{"compound": "In2CN", "space_group": "R-3m", "method": "PBE", "lowest optical phonon frequency at Γ (imaginary shown as negative) [cm-1]": 108.2}
{"compound": "Si3C5", "space_group": "P-43m", "system": "-2.25% (001) biaxial strain, out-of-plane dimension fixed", "method": "GFN1-xTB (tight binding)", "lowest optical phonon frequency at Γ (imaginary shown as negative) [cm-1]": 353.0}